DFT results

HSE06-D3(BJ)//r²SCAN+rVV10 with a ωB97M-V cluster correction gives the etch step (*O)SiF3 + HCl(g) → *OH + SiClF3(g) (HCl breaking the last Si-O back bond; once the site has reacted with 2 HF) on α-SiO2 (cristobalite) (101) functionalized with 4.9 NH2 groups per nm² (1.63 nm² cell) (remark: r2SCAN+rVV10 missed its lab check on barriers; a higher saddle may lie on the way; the surface is metastable, as it has a lower form) a transition-state energy (relative to the separated reactants) of 1.04 eV and a reverse barrier (from the adsorbed products) of 0.76 eV.